Computed values

Crystal  Symmetry  experiment  Theory  Result
trigonal MgMn<sub>2</sub>As<sub>2</sub>  P-3m1, no. 164  -  HSE06  calculated band gap E<sub>g</sub> 1.6 eV
cerussite (PbCO<sub>3</sub>)  Pnma, no. 62  formation enthalpy -699.1 kJ/mol (orthorhombic, 298 K)  r2SCAN  formation energy per atom -1.5 eV atom⁻¹
trigonal LiMgAlF<sub>6</sub>  P312, no. 149  -  HSE06  mean atomic volume 10 Å³ per atom
rhombohedral CaCo<sub>12</sub>B<sub>6</sub>  R-3m, no. 166  -  r2SCAN  maximum local magnetic moment 1.38 μ_B; J<sub>s</sub> 0.65 T; absolute spin polarisation at the Fermi level 22 %; E(lowest non-FM order) − E(FM) 23 meV per magnetic atom